First-principles data

PBEsol predicts that lanthanum-doped ZrO2 in the polar Pca2_1 phase, La on 12.5% of cation sites with compensating V_O on 3.12% of O sites ((001) epitaxial film, 0% biaxial strain, alloy modeled by one Zr28La4O62 SQS) (remark: not checked against measurements; the polar phase is strongly distorted) has an a of 5.257 Å, a b of 5.127 Å and a unit-cell edge c of 5.181 Å.

r2SCAN predicts that boron-doped HfO2 in the polar Pca2_1 phase, B on 6.25% of cation sites with compensating V_O on 1.56% of O sites (fully relaxed, single Hf30B2O63 SQS) (remark: not checked against measurements) has an a of 5.237 Å, a b of 5.060 Å and a unit-cell edge c of 5.039 Å.

PBEsol gives Al0.75Sc0.25N (wurtzite), Zn content 8.33% and Zr content 8.33% of cation sites (fully relaxed, single Al28Sc12Zr4Zn4N48 SQS) (remark: not checked against measurements) an a of 3.293 Å and a unit-cell edge c of 4.993 Å.

PBEsol predicts that barium-doped ZrO2 in the polar Pca2_1 phase, Ba on 9.38% of cation sites with compensating V_O on 4.69% of O sites (fully relaxed, single Zr29Ba3O61 SQS) (remark: not checked against measurements; the polar phase is strongly distorted) has an a of 5.275 Å, a b of 5.114 Å and a unit-cell edge c of 5.170 Å.

r2SCAN+rVV10 predicts that In-substituted wurtzite GaN (8.33% cation-site substitution) ((0001) epitaxial film, -3% biaxial strain, alloy modeled by one Ga44In4N48 SQS) (remark: not checked against measurements) has an a of 3.111 Å and a unit-cell edge c of 5.300 Å.

r2SCAN+rVV10 gives Mg-substituted wurtzite ZnO (66.7% cation-site substitution) ((0001) epitaxial film, 0% biaxial strain, alloy modeled by one Mg32Zn16O48 SQS) (remark: not checked against measurements) an a of 3.257 Å and a unit-cell edge c of 5.102 Å.

PBEsol gives polar orthorhombic (Pca21) HfO2 with Ti on 6.25% of the cation sites ((111) film at 0% biaxial strain, one quasi-random Hf30Ti2O64 cell) (remark: not checked against measurements) an a of 5.221 Å, a b of 4.996 Å and a unit-cell edge c of 5.025 Å.

r2SCAN+rVV10 gives polar orthorhombic (Pca21) ZrO2 with La on 6.25% of the cation sites, Al on 6.25% of the cation sites and compensating vacancies on 3.12% of the O sites (stress-free, one quasi-random Zr28La2Al2O62 cell) (remark: not checked against measurements; the polar phase is strongly distorted) an a of 5.276 Å, a b of 5.097 Å and a unit-cell edge c of 5.124 Å.